Computed values

| compound | space group | system | theory | remark | result |
|---|---|---|---|---|---|
| gaseous TeS | - | name: tellurium monosulfide | ωB97X-D3(BJ) | - | Hirshfeld charge on Te 0.15 e; Hirshfeld charge on S -0.15 e; unpaired spin population on tellurium from Hirshfeld analysis 1.19; unpaired spin population on sulfur from Hirshfeld analysis 0.81 |
| gaseous ZnMe2(NCMe) | - | NCMe: acetonitrile | PBE0-D3(BJ) | - | Zn-C bond length (central atom to ligand) 1.934 Å; Zn-N bond length (central atom to ligand) 2.612 Å; intrinsic atomic orbital partial charge on the central zinc 1.21 e; Bader partial charge on the Zn centre 0.86 e |
| alpha-quartz SiO2 | P3221 | interstitial K, in its lowest form at each charge | DD-r2SCAN | a doubtful state; depends on the cell's size; not checked against measurements | algebraically smallest eigenvalue of P_ij, the elastic dipole tensor, in the -1 charge state with E_F at the valence-band edge (positive if the crystal expands) 7.8 eV; P_2 (principal elastic dipole components ordered P_1 ≤ P_2 ≤ P_3, positive = expansive), q = -1, E_F = E_VBM 10.2 eV; P_max(q = -1, E_F = E_VBM), largest eigenvalue of the elastic dipole tensor (positive = expansion) 21.4 eV |
| gaseous ReO(NMe2)⁺ | - | cation of: (dimethylamido)oxorhenium | ωB97M-V//ωB97X-D3(BJ) | - | GS spin multiplicity 4 |
| a-InGaZnO4 (low density, 4.75 g/cc) | - | Ga atom (bonded to 4 O; 3.44 Å from the defect) at interstitial H (charge +1; as a hydroxyl; nearest metals Zn at 2.4 Å, Zn at 2.4 Å, Ga at 2.7 Å, In at 2.9 Å and Zn at 3.4 Å) | r2SCAN meta-GGA | such values missed their lab check; a learned potential made the glass; the sign means little, as η is near 1 | nuclear quadrupole coupling constant C_Q of ⁷¹Ga -10.5 MHz; electric field gradient asymmetry parameter 0.90 |
| non-crystalline In–Ga–Zn oxide with [In]:[Ga]:[Zn] = 2:3:1 | - | Ga atom (bonded to 4 O at 1.84 to 1.85 Å), quenched sample no. 2, free of defects | HSE06 on r2SCAN geometries | such values missed their lab check; a learned potential made the glass | nuclear quadrupole coupling constant C_Q of ⁷¹Ga 11.2 MHz |
| S substituting for Co at the coincidence interface of Si-terminated CoSi2(111) with Ta-terminated WC-type TaN(0001) | - | on the most loosely packed Co site, 0.86 nm²/solute, 7:12 matched surface cells, rotated 10.9°, TaN strained by -2.2%/-2.2% | r2SCAN meta-GGA | not checked against measurements; an idealized interface, with no sites tried inside the TaN | impurity segregation energy with respect to a substitutional lattice site in bulk CoSi2 (negative if bound) -0.08 eV |
| self-trapped holes (a peroxide at charge +2) in amorphous In-Ga-Zn oxide (In:Ga:Zn = 5:1:6) | - | on atoms within a few Å of an O site at the top of the valence band, originally bonded to Zn at 1.99 Å, Zn at 2.01 Å, In at 2.10 Å, Zn at 2.17 Å | HSE06 (relaxed in HSE06) | a learned potential made the glass; not checked against measurements, and a related check on crystals missed; one site in one model | (0/+2) charge transition level below the CBM 1.65 eV; (+1/+2) charge transition level below the CBM 1.28 eV; (0/+1) charge transition level below the CBM 2.02 eV; (0/+2) charge transition level above the VBM 0.64 eV; (+1/+2) charge transition level above the VBM 1.01 eV; (0/+1) charge transition level above the VBM 0.26 eV |
| CuAl2 | I4/mcm | dissolved Mn, rich limits set by the pure elements or spontaneous vacancies, ignoring other compounds | PBEsol on r2SCAN geometries | the same calculation in r2SCAN missed its lab check; this route is in doubt | equilibrium activation energy Q for diffusion via Al vacancies in the Cu-rich limit, measured from its lowest-energy site 1.98 eV; Q (V_Al mechanism, equilibrium, Al-rich, from the most stable site) 3.02 eV |
| the gas-phase dissociative electron attachment e⁻ + WO2Me2 → W(O)Me2 + O⁻ | - | - | B2GP-PLYP-D3(BJ)//ωB97X-D3(BJ) | not checked against measurements; a ground state's spin is unsure | minimum energy thermochemically required for the reaction at 0 K 6.56 eV |
| free pair of neutral nitrogen and tungsten atoms | - | pair energy minus the sum of the isolated-atom energies, lowest state found | scalar-relativistic CCSD(T) | not checked against measurements; less sure, as one determinant describes the pair poorly | interatomic potential energy U(r) at r = 0.7 Å 237.9 eV |
| silicon | - | Au–N complex (Au_Si–N_Si), charge -1, spin 1/2, about Cs symmetry, nucleus: Si with 3 Si at 2.31 to 2.34 Å and 1 Au at 2.36 Å, 2.36 Å from the atom with the most spin | r2SCAN on HSE06 geometries | - | integrated spin magnetization in the atom's Voronoi volume 0.006 electrons |
| Ru(0001) with a quarter monolayer of atomic oxygen adsorbed at hcp hollows in a (2×2) arrangement | - | C atom (bonded to 2 H, N and C; C-N 1.41 Å, C-C 1.51 Å) of intact adsorbed NEt3, coverage 0.99 × 10¹⁴ cm⁻² | r2SCAN on r2SCAN+rVV10 geometries | - | Bader charge on C in the ground state 0.44 e; Bader charge of C with the core hole (hole charge included) -0.71 e; screening electrons gained by the adsorbate with the core hole (Bader count, which overstates charge transfer) 0.51 |
| CH3CH2OH* → CH3CH2O* + H* on Cu(111) | - | - | r2SCAN+rVV10//rev-vdW-DF2 | the same calculation in rev-vdW-DF2 missed its lab check | forward barrier E_a,fwd, referenced to the adsorbed reactant 1.07 eV; energy of the activated complex relative to the reactant in the gas phase 0.40 eV |
| Ba2Bi | I4/mmm | r2SCAN lattice parameters and atomic positions | HSE06 hybrid DFT | without dispersion, so weakly bound layers or chains may lie too far apart | a-axis ρ₀λ figure of merit in the constant-mean-free-path approximation 44.6 ×10⁻¹⁶ Ω m²; c-axis ρ₀λ figure of merit in the constant-mean-free-path approximation 682 ×10⁻¹⁶ Ω m²; ρ×λ figure of merit (constant mean free path, from the isotropic average of the conductivity tensor) 64.8 ×10⁻¹⁶ Ω m² |
| the gas-phase dissociative electron attachment e⁻ + LaCl3(C2H4) → LaCl2(C2H4) + Cl⁻ | - | - | r2SCAN-D4//ωB97X-D3(BJ) | not checked against measurements | minimum energy thermochemically required for the reaction at 0 K 1.05 eV |